DFT results

[PBEsol] cubic Cu (space group Fm-3m, cubic), random distribution of Ti on the Cu sublattice, c = 12.0/100 per lattice site: minimum Ti–Ti nearest-neighbor distance = 2.49 Å, d_min(Ti–Cu) = 2.51 Å, minimum Cu–Cu nearest-neighbor distance = 2.45 Å
[PBEsol] tetragonal Al2Cu (space group I4/mcm, tetragonal), random distribution of Ti on the Al sublattice, 11.9 defects per 100 lattice sites, i.e. 18% of the Al sublattice: minimum Ti–Ti nearest-neighbor distance = 2.54 Å, d_min(Ti–Cu) = 2.52 Å, d_min(Ti–Al) = 2.63 Å, minimum Cu–Cu nearest-neighbor distance = 2.34 Å, d_min(Cu–Al) = 2.40 Å, minimum Al–Al nearest-neighbor distance = 2.58 Å